{"compound": "SrNb4VO12", "space_group": "P1", "method": "r2SCAN+U", "ΔEf [eV per atom]": -2.96}
{"compound": "CuGaSnS4", "space_group": "Imma", "method": "HSE06", "theoretical direct gap Eg^dir [eV]": 1.62}
{"compound": "MnPd4Au4", "space_group": "I4/mmm", "method": "r2SCAN", "atomic volume [Å³ per atom]": 16.0}
{"compound": "CuBC4N4", "space_group": "P-43m", "method": "r2SCAN", "bulk modulus K [GPa]": 68}